| Crystal | Symmetry | Case | Theory | Remark | Result |
|---|---|---|---|---|---|
| random fcc Ag0.25Au0.75 solid solution | - | - | r²SCAN | - | lattice constant a 4.119 Å; mean Ag-Ag bond length 2.912 Å; mean Ag-Au bond length 2.908 Å; mean Au-Au bond length 2.915 Å |
| TiO2(110) (rutile, clean surface) | - | surface Ti atom (bonded to 6 O; 1.1 Å below the surface's top heavy atom; one of 6 alike) | r2SCAN+rVV10 | - | shortest bond length Ti-O 1.82 Å; longest bond length Ti-O 2.09 Å |
| Rh2Si | Pnma, No. 62 | 0.2 at.% excess Rh | r2SCAN + transition-state theory with r2SCAN vibrations | this method missed its lab check on diffusion in compounds; a lower path may exist | Arrhenius activation energy at 300 °C of the net-transport (not tracer) diffusivity of Rh (along b) 2.81 eV; log10 of the net-transport (not tracer) diffusivity of Rh in cm²/s at 100 °C (along b) -38.5; log10 of the net-transport (not tracer) diffusivity of Rh in cm²/s at 300 °C (along b) -25.3; log10 of the net-transport (not tracer) diffusivity of Rh in cm²/s at 400 °C (along b) -21.6; prefactor of the net-transport (not tracer) diffusivity of Rh (along b) 0.3 cm²/s; activation volume of the net-transport (not tracer) diffusivity of Rh (along b) 0.89 atomic volumes |
| the aqueous equilibrium [Rh(OH)3(H2O)3] ⇌ [Rh(OH)4(H2O)2]⁻ + H⁺ | - | - | PBE0-D3(BJ)/SMD//B3LYP-D4 with 12 explicit outer waters | the same calculation in ωB97M-V/SMD missed its lab check; the method's mean absolute error on like measurements is 2.2 log units | pKa at 25 °C 7.7 |
| isolated neutral Ne–Ru atom pair | - | lowest electronic state found, relative to the separate atoms | scalar-relativistic Hartree-Fock | not checked against measurements | interaction energy (0.5 Å apart) 879.7 eV; interaction energy (0.6 Å apart) 477.2 eV; interaction energy (0.7 Å apart) 273.9 eV; interaction energy (0.8 Å apart) 168.9 eV; interaction energy (0.9 Å apart) 109.3 eV; interaction energy (1 Å apart) 71.72 eV |
| low-density non-crystalline InGaZnO4 (mass density 5.24 g/cm³) | - | O atom (neighbours Ga at 1.82 Å (which has 4 O), Zn at 2.09 Å (5 O), In at 2.15 Å (4 O); 3.84 Å from the defect) at interstitial H (charge -1; as H on metal; nearest metals In at 1.9 Å, In at 2.1 Å, Ga at 3.1 Å, Zn at 3.3 Å and Zn at 3.5 Å) | HSE06 on r2SCAN geometries | such values missed their lab check; a learned potential made the glass; usually not the lowest form at this charge | quadrupole coupling C_Q of ¹⁷O 4.00 MHz; field-gradient asymmetry η 0.77 |
| cleavage of the IrOCl3–Cl bond in gas-phase IrOCl4 | - | - | PBE0-D3(BJ)//ωB97X-D3(BJ) | not checked against measurements | bond dissociation energy at 0 K 1.51 eV |
| bare Ru(0001) | - | Cl atom (bonded to Zr, and to 2 Ru of the surface; one of 2 alike) of intact adsorbed ZrCl4, coverage 0.99 per nm² | PBEsol ΔSCF on r2SCAN+rVV10 geometries | its lab check passed, but had no case like this | core-level Cl 2p3/2 binding energy (from the Fermi level, calibrated to one measured line) 199.08 eV |
| RuCl3⁺ + Cl + 2e⁻ channel in electron ionization of gaseous RuCl4 | - | - | CCSD(T)//ωB97X-D3(BJ) | not checked against measurements; a ground state's spin is unsure | thermochemical threshold energy at 0 K 11.91 eV |
| transfer of one chlorine atom from adsorbed Mo(NH)Cl to the Mo/N-terminated β-Mo2N(001) surface to leave adsorbed Mo(NH) | - | - | harmonic transition-state theory on r2SCAN+rVV10//rev-vdW-DF2 | the same calculation in rev-vdW-DF2 missed its lab check on barriers; the program warned about an electronic state | log10 of the backward rate constant in s⁻¹ (300 °C, per site at unit coverages) 11.8 |
| ordered Ga0.125Al0.875N | Cm, No. 8 | oxygen interstitial defect, an ordered alloy | r²SCAN | - | distance from the O atom to its nearest neighbour, N (charge +1) 1.38 Å; distance from the O atom to its nearest neighbour, Al (charge -2) 1.78 Å |
| gas-phase negative ion formation via e⁻ + SiFCl2Br → SiFClBr⁻ + Cl | - | - | PBE0-D3(BJ)//ωB97X-D3(BJ) | not checked against measurements | thermochemical threshold energy at 0 K 1.85 eV |